compound	space group	functional	result
Li₃AlAs₂	Ibam, no. 72	DFT-r2SCAN	heat of formation -0.8 eV per atom
NiAs-type VTe	-	r2SCAN+rVV10	heat of formation -0.6 eV per atom
MnBe	Pm-3m	DFT-r2SCAN	cell volume per atom 10 Å³/atom
KLaTe₂	P3̄m1, no. 164	r2SCAN+rVV10	mass density 4.61 g/cm³; decomposition energy ΔEd (compound minus competing phases) 41 meV atom⁻¹; cohesive energy 4.24 eV per atom
AgMoO2(AsO4)	P212121	DFT-r2SCAN	cell volume per atom 14 Å³/atom
CsLa2Te3	P-6m2	BEEF-vdW	cell volume per atom 42 Å³/atom
Mn₂Pt₄P	I4/mmm, no. 139	DFT-r2SCAN	largest atom-resolved magnetic moment 4.03 μ_B; magnetic polarization J 0.00 T; abs((N_↑ − N_↓)/(N_↑ + N_↓)) at EF 0.0 %; energy advantage of parallel spin alignment over the best alternative arrangement -120 meV per magnetic atom
Na2ZnSiSe4	I-42m	DFT-r2SCAN	electron effective mass for density of states calculations 0.42 m0; electron effective mass in the lightest direction 0.38 m0; electron effective mass in the heaviest direction 0.46 m0; CB to CB+1 separation ΔE at the CBM k-point 1.83 eV; DOS effective mass md* for holes 1.40 m0; lowest hole effective mass in any crystal direction 0.74 m0